Calculated properties

1. SrGaAlSe4 [P4/nbm, tetragonal]: r2SCAN+rVV10 vibrational Helmholtz energy A_vib at 50 K 30 meV/atom, vibrational Helmholtz energy A_vib at 100 K 26 meV/atom, vibrational Helmholtz energy A_vib at 200 K 4 meV/atom, vibrational Helmholtz energy A_vib at 298 K -28 meV/atom, vibrational Helmholtz energy A_vib at 600 K -169 meV/atom, vibrational Helmholtz energy A_vib at 1000 K -415 meV/atom
2. SrVO(PO4) [C2/c, monoclinic], at 300 K: r2SCAN+U phonon frequency at 50% of cumulative κ_lat (grain size 100 nm) 106 1/cm, phonon frequency at 90% of cumulative κ_lat (grain size 100 nm) 515 1/cm
3. LuGa2 [Imma, orthorhombic]: r2SCAN SC gap 0.069 meV, London length λL 51 nm, coherence length 1300 nm, electronic specific heat coefficient γ including electron-phonon enhancement 4.4 mJ/(K² mol of formula units), total DOS at the Fermi level (both spins) 0.43 per eV per atom, Drude plasma energy 4.7 eV
4. Ga2SnO4 [Ama2, orthorhombic]: r2SCAN position of the strongest Raman peak 104 1/cm, percentage of the total Raman spectral area in the strongest line 19, Raman efficiency dS/dΩ of the most intense line 130 ×10⁻⁹ per cm per sr, Raman scattering efficiency integrated over the whole spectrum 700 ×10⁻⁹ per cm per sr, average electronic contribution to the dielectric constant 3.93
5. L21 ScNi2Sn: PBEsol+SOC bulk resistivity at room temperature 41.0 uOhm cm
6. AgGaGeSe4 [I-4, tetragonal]: r2SCAN+rVV10 vibrational Helmholtz energy A_vib at 50 K 27 meV/atom, vibrational Helmholtz energy A_vib at 100 K 21 meV/atom, vibrational Helmholtz energy A_vib at 200 K -3 meV/atom, vibrational Helmholtz energy A_vib at 298 K -38 meV/atom, vibrational Helmholtz energy A_vib at 600 K -188 meV/atom, vibrational Helmholtz energy A_vib at 1000 K -446 meV/atom
7. Ba3BAsS7 [Pnma, orthorhombic], at 300 K: r2SCAN+rVV10 phonon thermal conductivity 0.54 W/m-K, lattice thermal conductivity κl in the absence of isotopic disorder 0.55 W/m-K, phonon thermal conductivity for a grain size of 100 nm 0.49 W/m-K, lattice thermal diffusivity (D_lat) 0.38 mm²/s, CV/V 1.40 MJ/(m³ K), heat-capacity-weighted phonon–phonon linewidth in per cent of frequency 5.4
8. AgAsO3 [C2/m, monoclinic], free holes: HSE06+SOC largest ratio of power factor to scattering time at 300 K 14 ×10¹⁰ W/(m K² s), largest ratio of power factor to scattering time at 600 K 30 ×10¹⁰ W/(m K² s), largest ratio of power factor to scattering time at 900 K 41 ×10¹⁰ W/(m K² s)
9. DyCuS2 [Pnma], at 300 K: r2SCAN median mean free path of heat carriers 31 nm, v_median of heat-carrying phonons 2.1 km/s, median lifetime of the phonons responsible for heat conduction 13 ps
10. gamma-Cu5Zn8: r2SCAN TCR at 300 K 0.35 % per K, resistivity ρ at T = 77 K 1.2 uOhm cm, electrical resistivity ρ at 300 K of a 8 nm wire oriented along the most favourable of the three axes 32 uOhm cm, electronic mean free path λ at T = 300 K weighted by contribution to the current 25 nm, Drude momentum relaxation time at 300 K 20 fs, electronic part of the thermal conductivity at 300 K derived from the electrical resistivity via the W–F law 110 W/m-K
11. Hg3Te2Cl2 [I213, cubic], free holes: r2SCAN+SOC Seebeck coefficient S at T = 600 K and doping concentration 1e+18 cm⁻³ 801 μV K⁻¹, Seebeck coefficient S at T = 600 K and doping concentration 1e+19 cm⁻³ 603 μV K⁻¹, Seebeck coefficient S at T = 600 K and doping concentration 1e+20 cm⁻³ 404 μV K⁻¹, Seebeck coefficient S at T = 600 K and doping concentration 1e+21 cm⁻³ 206 μV K⁻¹
12. stillwellite-type barium borophosphate, at 600 K: r2SCAN lattice contribution to the thermal conductivity parallel to a 1.0 W/m-K, lattice contribution to the b-axis thermal conductivity 1.0 W/m-K, lattice thermal conductivity along the c axis 3.0 W/m-K
13. Li2BaSiSe4 [I-42m, tetragonal], at 300 K: r2SCAN+rVV10 median mean free path of heat carriers 29 nm, v_median of heat-carrying phonons 2.0 km/s, median lifetime of the phonons responsible for heat conduction 13 ps
14. Ag3TaSe2S2 [Cmm2]: r2SCAN+rVV10 mean vibrational wavenumber of the Ag sublattice 86 1/cm, mean vibrational wavenumber of the Ta sublattice 150 1/cm, mean vibrational wavenumber of the Se sublattice 157 1/cm, mean vibrational wavenumber of the S sublattice 271 1/cm
15. Li2ZnSnS4 [Pc], electrons: r2SCAN+SOC Seebeck coefficient S at T = 900 K and doping concentration 1e+18 cm⁻³ -633 μV K⁻¹, Seebeck coefficient S at T = 900 K and doping concentration 1e+19 cm⁻³ -437 μV K⁻¹, Seebeck coefficient S at T = 900 K and doping concentration 1e+20 cm⁻³ -258 μV K⁻¹, Seebeck coefficient S at T = 900 K and doping concentration 1e+21 cm⁻³ -126 μV K⁻¹
16. Pd5ZnSe [P4/mmm, tetragonal], free holes: r2SCAN+SOC (remark: The undoped crystal's own electrons and holes change the coefficient by 10 μV/K or more up to 10²¹ per cm³ at 300 K, up to 10²¹ at 600 K and up to 10²¹ at 900 K, and the second set's often at heavier doping and lower temperature too. Those values hang on the overlap, and on giving electrons and holes the same relaxation time. r2SCAN can close a real gap. HSE06 gives these bands no gap) Seebeck coefficient S at T = 300 K and doping concentration 1e+18 cm⁻³ 14 μV K⁻¹, Seebeck coefficient S at T = 300 K and doping concentration 1e+19 cm⁻³ 14 μV K⁻¹, Seebeck coefficient S at T = 300 K and doping concentration 1e+20 cm⁻³ 14 μV K⁻¹, Seebeck coefficient S at T = 300 K and doping concentration 1e+21 cm⁻³ 12 μV K⁻¹